Calculated properties

Within HSEsol, Ni2PdSn (P63/mmc) is found to have a calculated bandgap energy of 0.00 eV.